Simulation summary

Q: What does DFT-PBEsol give for RbNaZnF6 (P312) (remark: doubtful: a missing or small moment may come from starting with too little spin, or none)?
A: The calculated VBM–CBM gap is 0.00 eV.

Q: What does PBEsol+DMFT give for Pd2Tl3 (P-3m1)?
A: The calculated VBM–CBM gap is 0.00 eV.

Task: estimate the HSE06+D3(BJ) result for Sb4S5 (P2_1).
Answer: calculated VBM–CBM gap 2.05 eV

Task: estimate the DFT-HSE06 result for LuO2 (C2/m).
Answer: calculated VBM–CBM gap 5.96 eV

Q: What does DFT-HSE06 give for InAlPAs (Pmm2) (ε_[001] = +0.75%, uniaxial)?
A: The calculated VBM–CBM gap is 1.62 eV.

Q: What does DFT-HSE06 give for Pb5ZnS5Te (Cm)?
A: The calculated VBM–CBM gap is 1.51 eV.

Task: estimate the DFT-HSE06 result for Ca2C3 (Pnnm).
Answer: calculated VBM–CBM gap 2.26 eV

Q: What does DFT-HSE06 give for CsTlCu2Br4 (I222) (remark: doubtful: it relaxed to a cell whose proportions differ from the given one's by over 8%)?
A: The calculated VBM–CBM gap is 4.16 eV.

Q: What does HSE12 give for Mg3Cu2In (P4/mmm) (ε_biax = +1.5% in the (001) plane)?
A: The calculated VBM–CBM gap is 0.00 eV.

Q: What does r²SCAN+SOC give for GaAl3BAs5 (R3m) (ε_biax = +0.75% in the (0001) plane)?
A: The calculated VBM–CBM gap is 0.34 eV.

Q: What does r²SCAN+D3(BJ) give for ZnHfBi (P4/nmm)?
A: The calculated VBM–CBM gap is 0.00 eV.

Q: What does DSH give for tialite (Al2TiO5)?
A: The calculated VBM–CBM gap is 6.49 eV.